BaPbY [I4/mmm]
functional: PET-MAD-S 1.6 (machine-learned potential)
remark: without LO-TO splitting
maximum zone-center phonon frequency (no LO-TO splitting): 146 cm-1

Pd5AuP [P4/mmm]
functional: PET-MAD-S 1.6 (machine-learned potential)
remark: without LO-TO splitting
maximum zone-center phonon frequency (no LO-TO splitting): 306 cm-1

CH₄ [I-43m], under an applied pressure of 0.5 GPa
functional: DFT (LDA)
remark: without LO-TO splitting
maximum zone-center phonon frequency (no LO-TO splitting): 3050 cm-1

Co₇Nb₃NiTi [R3m]
functional: PET-OMat-S (machine-learned potential)
remark: without LO-TO splitting
maximum zone-center phonon frequency (no LO-TO splitting): 365 cm-1